Simulation summary

compound, symmetry, functional, mean Bader basin volume (Ag) [Å³], mean Bader basin volume (Ca) [Å³], mean Bader basin volume (W) [Å³], mean Bader basin volume (O) [Å³]
Ca2AgWO6, P21/c, r2SCAN, 14.9, 11.6, 8.6, 13.1